First-principles data

rhombohedral Ag6NiF12 (space group R-3) / r2SCAN meta-GGA / largest atomic moment: 1.30 μB / magnetisation: 0.09 T / size of the spin polarisation at Fermi level: 100 % / lead of parallel spins over the best other order: 62 meV per magnetic atom
tetragonal ScNb2O6 (space group P42/mnm) / r2SCAN meta-GGA / largest atomic moment: 0.19 μB / magnetisation: 0.00 T / size of the spin polarisation at Fermi level: 0.00 % / lead of parallel spins over the best other order: -12 meV per magnetic atom
monoclinic AlCrCl6 (space group C2) / r2SCAN meta-GGA (remark: the magnetic order is undecided) / largest atomic moment: 2.69 μB / magnetisation: 0.19 T / lead of parallel spins over the best other order: 0.0 meV per magnetic atom
Fe9Pb2Ge7 (space group P6/mmm) / r2SCAN meta-GGA / largest atomic moment: 2.48 μB / magnetisation: 0.00 T / size of the spin polarisation at Fermi level: 0.00 % / lead of parallel spins over the best other order: -8 meV per magnetic atom
monoclinic CaV4O6 (space group P21/m) / r2SCAN+U / largest atomic moment: 1.77 μB / magnetisation: 0.00 T / lead of parallel spins over the best other order: -138 meV per magnetic atom
monoclinic Zr4Co2In4Ga (space group P2/m) / r2SCAN meta-GGA / largest atomic moment: 1.07 μB / magnetisation: 0.00 T / size of the spin polarisation at Fermi level: 0.00 % / lead of parallel spins over the best other order: -35 meV per magnetic atom
monoclinic FeSO3·3H2O (space group P21/c) / r2SCAN+U+rVV10 / largest atomic moment: 3.46 μB / magnetisation: 0.00 T / lead of parallel spins over the best other order: -1.1 meV per magnetic atom
CrSe2 (space group P-3m1) / r2SCAN+rVV10 / largest atomic moment: 2.65 μB / magnetisation: 0.44 T / size of the spin polarisation at Fermi level: 53 % / lead of parallel spins over the best other order: 10.3 meV per magnetic atom
cubic MnFe7 (space group Fm-3m) / r2SCAN meta-GGA / largest atomic moment: 3.51 μB / magnetisation: 2.74 T / size of the spin polarisation at Fermi level: 62 % / lead of parallel spins over the best other order: 11 meV per magnetic atom
orthorhombic HfV3O9 (space group Ama2) / r2SCAN+U (remark: the magnetic order is undecided) / largest atomic moment: 0.62 μB / magnetisation: 0.05 T / lead of parallel spins over the best other order: 0.0 meV per magnetic atom
tetragonal La2Co2O3S2 (space group I4/mmm) / r2SCAN meta-GGA / largest atomic moment: 2.38 μB / magnetisation: 0.00 T / lead of parallel spins over the best other order: -76 meV per magnetic atom
orthorhombic Nb3Co4B7 (space group Cmcm) / r2SCAN meta-GGA (remark: the magnetic order is undecided) / largest atomic moment: 0.46 μB / magnetisation: 0.12 T / size of the spin polarisation at Fermi level: 6 % / lead of parallel spins over the best other order: 0.0 meV per magnetic atom
Cr3Rh3S8 (space group P-1) / r2SCAN meta-GGA / largest atomic moment: 2.93 μB / magnetisation: 0.00 T / size of the spin polarisation at Fermi level: 0.00 % / lead of parallel spins over the best other order: -8 meV per magnetic atom
cubic Co3Al (space group Fm-3m) / r2SCAN meta-GGA / largest atomic moment: 2.10 μB / magnetisation: 1.26 T / size of the spin polarisation at Fermi level: 58 % / lead of parallel spins over the best other order: 95 meV per magnetic atom
FeGa6Si2 (space group P-62m) / r2SCAN meta-GGA / largest atomic moment: 1.47 μB / magnetisation: 0.00 T / size of the spin polarisation at Fermi level: 0.00 % / lead of parallel spins over the best other order: -26 meV per magnetic atom
triclinic Ca4Ti4O11 (space group P1) / r2SCAN meta-GGA / largest atomic moment: 0.30 μB / magnetisation: 0.10 T / size of the spin polarisation at Fermi level: 75 % / lead of parallel spins over the best other order: 20 meV per magnetic atom
chromium(III) vanadate-III / r2SCAN+U / largest atomic moment: 2.38 μB / magnetisation: 0.00 T / lead of parallel spins over the best other order: -7.6 meV per magnetic atom; vs experiment: ordered moment 2.1 μB (for Cr, 4.2 K)
tetragonal NdCo9Ga4 (space group I4/mcm) / r2SCAN meta-GGA (remark: 4f moments left out; the magnetic order is undecided) / largest atomic moment: 1.93 μB / magnetisation: 0.86 T / size of the spin polarisation at Fermi level: 39 % / lead of parallel spins over the best other order: 2 meV per magnetic atom
cubic Sr6BiO8 (space group Fm-3m) / r2SCAN meta-GGA (remark: the magnetic order is undecided) / largest atomic moment: 0.08 μB / magnetisation: 0.03 T / size of the spin polarisation at Fermi level: 49 %
monoclinic V3Te4Se2 (space group C2/m) / r2SCAN+rVV10 (remark: the magnetic order is undecided) / largest atomic moment: 1.72 μB / magnetisation: 0.24 T / size of the spin polarisation at Fermi level: 31 % / lead of parallel spins over the best other order: 3 meV per magnetic atom
AuBe5-type ZrNi5 (space group F-43m) / r2SCAN meta-GGA / largest atomic moment: 0.72 μB / magnetisation: 0.25 T / size of the spin polarisation at Fermi level: 60 % / lead of parallel spins over the best other order: 67.1 meV per magnetic atom
tetragonal Ti4BeBi2 (space group I4/mcm) / r2SCAN meta-GGA (remark: the magnetic order is undecided) / largest atomic moment: 0.69 μB / magnetisation: 0.33 T / size of the spin polarisation at Fermi level: 0.00 % / lead of parallel spins over the best other order: 1 meV per magnetic atom
Cr8O21 (space group P-1) / HSE06 hybrid DFT / largest atomic moment: 2.36 μB / magnetisation: 0.00 T / lead of parallel spins over the best other order: -10 meV per magnetic atom
orthorhombic Y2FeCo2 (space group Cmce) / r2SCAN meta-GGA / largest atomic moment: 2.55 μB / magnetisation: 0.00 T / size of the spin polarisation at Fermi level: 0.00 % / lead of parallel spins over the best other order: -30 meV per magnetic atom
FeTiTaO6 (space group P42nm) / r2SCAN+U / largest atomic moment: 4.02 μB / magnetisation: 0.00 T / lead of parallel spins over the best other order: -7 meV per magnetic atom
cubic FeRh3Al4 (space group Im-3m) / r2SCAN meta-GGA (remark: the magnetic order is undecided) / largest atomic moment: 0.71 μB / magnetisation: 0.00 T / size of the spin polarisation at Fermi level: 0.00 % / lead of parallel spins over the best other order: -4 meV per magnetic atom
monoclinic GdBi3Fe4O12 (space group Pm) / r2SCAN+U (remark: the magnetic order is undecided) / largest atomic moment: 6.86 μB / magnetisation: 0.34 T / lead of parallel spins over the best other order: -161 meV per magnetic atom
hexagonal ScMn3Rh3P4 (space group P-6m2) / r2SCAN meta-GGA / largest atomic moment: 3.33 μB / magnetisation: 0.00 T / size of the spin polarisation at Fermi level: 0.00 % / lead of parallel spins over the best other order: -139 meV per magnetic atom
orthorhombic MnNi5 (space group Cmmm) / r2SCAN meta-GGA / largest atomic moment: 3.54 μB / magnetisation: 1.24 T / size of the spin polarisation at Fermi level: 49 % / lead of parallel spins over the best other order: 54 meV per magnetic atom
rhombohedral Ca6FeRh3O12 (space group R32) / r2SCAN+U / largest atomic moment: 3.94 μB / magnetisation: 0.00 T / lead of parallel spins over the best other order: -2 meV per magnetic atom
cubic AgCu3V4O12 (space group Im-3) / r2SCAN meta-GGA / largest atomic moment: 0.53 μB / magnetisation: 0.00 T
FeIrO4 (space group I41md) / r2SCAN meta-GGA / largest atomic moment: 3.63 μB / magnetisation: 0.00 T / lead of parallel spins over the best other order: -11 meV per magnetic atom